compound	system	method	remark	min. d(F–Ti), adsorbate F to surface Ti [Å]
hexafluorobutadiene adsorbed on bare TiN(111), ending in Ti	molecular adsorption, coverage 1.08 nm⁻²	vdW-DF2	at best metastable, as a reacted form is lower in r2SCAN+rVV10	2.38